Computed values

With r²SCAN, we obtain for HfO2 in P42/nmc (+2.4% biaxial strain in the (100) plane, other dimensions held) a mean nearest-neighbour distance of 2.059 Å, a smallest first-neighbour distance of oxygen of 2.052 Å and a distance from oxygen to the furthest atom in its first coordination sphere of 2.075 Å.

With r²SCAN, we obtain for Rb2SeCl4IBr in I4mm (under biaxial strain of +2.4% in the (110) plane, other dimensions fixed) a mean nearest-neighbour distance of 2.774 Å, a smallest first-neighbour distance of selenium of 2.424 Å and a distance from selenium to the furthest atom in its first coordination sphere of 2.779 Å.

Calculations on Ca4PbO5 in I4 (in the Sr4PbO5 lattice) with HSE06 yield a mean nearest-neighbour distance of 2.378 Å and a mean distance between the calcium site and the 6 closest atoms of 2.569 Å.

With r²SCAN, we obtain for Pb3Ge2Se2Te3 in R3m (in the Pb3Sn2Se2Te3 lattice) a mean nearest-neighbour distance of 2.988 Å and a mean distance between the germanium site and the 6 closest atoms of 3.087 Å.

With rVV10, we obtain for Te4Sb3AsBr4 in Cm (in the Te4Sb3AsI4 lattice) a mean nearest-neighbour distance of 2.941 Å and a mean distance between the bromine site and the 3 closest atoms of 3.140 Å.

With r²SCAN, we obtain for ordered In0.5Al0.25Ga0.25P0.75As0.25 in Cm (under biaxial strain of +1% in the (010) plane, other dimensions fixed) a mean nearest-neighbour distance of 2.457 Å, a smallest first-neighbour distance of aluminum of 2.409 Å and a distance from aluminum to the furthest atom in its first coordination sphere of 2.477 Å.

Calculations on FeB-type TiSi in Pnma (+1.6% biaxial strain in the (100) plane, other dimensions held) with r²SCAN yield a mean nearest-neighbour distance of 2.510 Å, a smallest first-neighbour distance of silicon of 2.420 Å and a distance from silicon to the furthest atom in its first coordination sphere of 2.770 Å.

With r²SCAN, we obtain for HfOsIrAl in F-43m (in the TiOsIrAl lattice) a mean nearest-neighbour distance of 2.633 Å and a mean distance between the hafnium site and the 8 closest atoms of 2.633 Å.

Calculations on Cd3PBrI2 in Pm (+1.5% uniaxial strain along [010], other dimensions held) with r²SCAN yield a mean nearest-neighbour distance of 2.647 Å, a smallest first-neighbour distance of bromine of 2.812 Å and a distance from bromine to the furthest atom in its first coordination sphere of 2.874 Å.

With r²SCAN+rVV10, we obtain for BN in Fmm2 (under +1.5% shear between [100] and [010]) a mean nearest-neighbour distance of 1.443 Å, a smallest first-neighbour distance of nitrogen of 1.443 Å and a distance from nitrogen to the furthest atom in its first coordination sphere of 1.444 Å.

With HSE06, we obtain for Ba4Ge3O10 in I4/mmm (ε = +1.5% along [110], all other strain components zero) a mean nearest-neighbour distance of 2.123 Å, a smallest first-neighbour distance of oxygen of 1.860 Å and a distance from oxygen to the furthest atom in its first coordination sphere of 1.981 Å.

Calculations on YSc5AlN7 in R3m (-3% uniaxial strain along [1-100], other dimensions held) with r²SCAN yield a mean nearest-neighbour distance of 2.187 Å, a smallest first-neighbour distance of aluminum of 2.074 Å and a distance from aluminum to the furthest atom in its first coordination sphere of 2.155 Å.